low quartz (silicon(IV) oxide); DFT (r2SCAN); lowest optical phonon at the zone centre (negative if imaginary): 129.4 cm⁻¹; mean lattice thermal conductivity at 300 K: 6.904 W/(m K); lattice thermal conductivity across the c axis at 300 K: 5.362 W/(m K); lattice thermal conductivity along the c axis at 300 K: 9.988 W/(m K); mean lattice thermal conductivity at 300 K with a single isotope of each element: 6.920 W/(m K) [expt.: thermal conductivity = 7.6 W/(m K) (low-quartz, 298 K, average over crystal directions), thermal conductivity = 6 W/(m K) (low quartz, single crystal, in the basal plane, 298 K), thermal conductivity = 12 W/(m K) (quartz, along c, normal conditions)]